Computed values

With SevenNet-l3i5 (machine-learned potential), we obtain for YNbO4 (P21) a wavenumber of the lowest-lying optical phonon at the Brillouin zone centre (negative if imaginary) of 79.54 cm⁻¹. Calculations on RuCoNiSi6 (Imm2) with PET-OMat-S (machine-learned potential) yield a wavenumber of the lowest-lying optical phonon at the Brillouin zone centre (negative if imaginary) of 116.7 cm⁻¹. Calculations on B$_{2}$NP (R3m, rhombohedral) with PET-OMat-S (machine-learned potential) yield a wavenumber of the lowest-lying optical phonon at the Brillouin zone centre (negative if imaginary) of 292.6 cm⁻¹. Calculations on MoFePtNi (P4mm) with PET-OMat-S (machine-learned potential) yield a wavenumber of the lowest-lying optical phonon at the Brillouin zone centre (negative if imaginary) of 105.8 cm⁻¹. With SevenNet-0 (machine-learned potential), we obtain for Al$_{2}$CoRu (P4/mmm, tetragonal) a wavenumber of the lowest-lying optical phonon at the Brillouin zone centre (negative if imaginary) of 117.0 cm⁻¹. With DFT (LDA), we obtain for a nanosheet of graphite (C) (P6$_{3}$/mmc, hexagonal) (1 monolayer) a wavenumber of the lowest-lying optical phonon at the Brillouin zone centre (negative if imaginary) of 895.2 cm⁻¹. With r²SCAN+D4, we obtain for ordered InTe$_{0.5}$Se$_{0.5}$ (R3m, rhombohedral) a wavenumber of the lowest-lying optical phonon at the Brillouin zone centre (negative if imaginary) of 37.02 cm⁻¹. Calculations on AgAu$_{6}$ (C2/m, monoclinic) with PET-OMAD-S (machine-learned potential) yield a wavenumber of the lowest-lying optical phonon at the Brillouin zone centre (negative if imaginary) of 57.63 cm⁻¹. Calculations on SnZnTe$_{3}$ (R3m, rhombohedral) with MACE-MPA-0 (machine-learned potential) yield a wavenumber of the lowest-lying optical phonon at the Brillouin zone centre (negative if imaginary) of -32.83 cm⁻¹. With EAM (force field), we obtain for Ni$_{2}$Fe (Pmmm, orthorhombic) a wavenumber of the lowest-lying optical phonon at the Brillouin zone centre (negative if imaginary) of 128.1 cm⁻¹. Calculations on NiPdSi$_{2}$ (P4mm, tetragonal) with PET-OMat-S (machine-learned potential) yield a wavenumber of the lowest-lying optical phonon at the Brillouin zone centre (negative if imaginary) of 143.0 cm⁻¹. With SevenNet-l3i5 (machine-learned potential), we obtain for ordered Sc$_{0.6}$In$_{0.4}$N (C2/m, monoclinic) a wavenumber of the lowest-lying optical phonon at the Brillouin zone centre (negative if imaginary) of 111.2 cm⁻¹. Calculations on W$_{2}$TaSi$_{6}$ (Fmmm, orthorhombic) with PET-OMat-S (machine-learned potential) yield a wavenumber of the lowest-lying optical phonon at the Brillouin zone centre (negative if imaginary) of 121.0 cm⁻¹. With MACE-MPA-0 (machine-learned potential), we obtain for ordered In$_{0.5}$Ga$_{0.25}$Al$_{0.25}$Sb (R3m, rhombohedral) a wavenumber of the lowest-lying optical phonon at the Brillouin zone centre (negative if imaginary) of 30.79 cm⁻¹. With DFT-PBEsol, we obtain for TiV3Al2C2 (P3m1) a wavenumber of the lowest-lying optical phonon at the Brillouin zone centre (negative if imaginary) of 107.4 cm⁻¹. With DFT-PBEsol, we obtain for Sn$_{3}$CuAu$_{2}$ (P-3m1, trigonal) a wavenumber of the lowest-lying optical phonon at the Brillouin zone centre (negative if imaginary) of 33.63 cm⁻¹. With PET-MAD-S 1.6 (machine-learned potential), we obtain for WTiN (P3m1, trigonal) a wavenumber of the lowest-lying optical phonon at the Brillouin zone centre (negative if imaginary) of 106.5 cm⁻¹. With PET-OMAD-S (machine-learned potential), we obtain for MoSi$_{3}$C$_{4}$ (P3m1, trigonal) a wavenumber of the lowest-lying optical phonon at the Brillouin zone centre (negative if imaginary) of 102.2 cm⁻¹. With MACE-MPA-0 (machine-learned potential), we obtain for Ni$_{2}$Pd$_{2}$PtFe (C2, monoclinic) a wavenumber of the lowest-lying optical phonon at the Brillouin zone centre (negative if imaginary) of 87.56 cm⁻¹. With MEAM (force field), we obtain for Ni$_{2}$CoMn (Pmmm, orthorhombic) (remark: not the ground state) a wavenumber of the lowest-lying optical phonon at the Brillouin zone centre (negative if imaginary) of 135.2 cm⁻¹. Calculations on ordered HfS$_{0.5}$Se$_{1.5}$ (P-3m1, trigonal) with PET-OMat-S+D3(BJ) (machine-learned potential) yield a wavenumber of the lowest-lying optical phonon at the Brillouin zone centre (negative if imaginary) of 60.32 cm⁻¹. Calculations on SnGeSi4 (Imm2) with DFT-PBEsol yield a wavenumber of the lowest-lying optical phonon at the Brillouin zone centre (negative if imaginary) of 72.19 cm⁻¹. With PET-MAD-S 1.6 (machine-learned potential), we obtain for ordered PbS$_{0.8}$Se$_{0.2}$ (I4/mmm, tetragonal) a wavenumber of the lowest-lying optical phonon at the Brillouin zone centre (negative if imaginary) of 25.31 cm⁻¹. Calculations on MoGeSi (Cmmm) with MACE-MPA-0 (machine-learned potential) yield a wavenumber of the lowest-lying optical phonon at the Brillouin zone centre (negative if imaginary) of 157.4 cm⁻¹.